Calculated properties

## Ac2SeSCl2 [P-4m2]
HSE results
remark: doubtful: it includes the strain energy of another functional's geometry
ΔE_mix vs. F4̄3m AcSCl and F4̄3m AcSeCl: 3.259 meV/atom